Computed values

crystal	symmetry	case	theory	remark	result
VZrHfS6	P3m1	[11-20]–[1-100] shear strain: +4.5%	rev-vdW-DF2	doubtful: the cells may differ in a second way, such as a distortion that only some of them made, so their differences needn't come from the stated change	minimum first-shell distance around S 2.319 angstrom
Ba2CaNbS6	C2/m	-	r2SCAN meta-GGA	-	minimum first-shell distance around S 2.433 angstrom; distance from sulfur to the furthest atom in its first coordination sphere 2.742 angstrom